Crystal & Symmetry & System & Method & Remark & Electron affinity [eV] \\
\hline
Janus SnSSe & P3m1 & sheet, 4 layers & HSE06@PBE & doubtful & 5.76 \\
orthorhombic magnesium silicon nitride & - & (010) face, 16.2-Å-thick slab & vdW-DF2 & - & 2.57 \\
LiBGeO$_{4}$ & I-4, No. 82 & (100) face, 4.5-Å-thick slab & hybrid DFT (HSE06) & - & 4.55 \\
Rb$_{5}$Sr$_{2}$Bi$_{3}$ & I4/mmm, No. 139 & (100) face, 11.7-Å-thick slab & DFT-PBEsol & - & 2.47 \\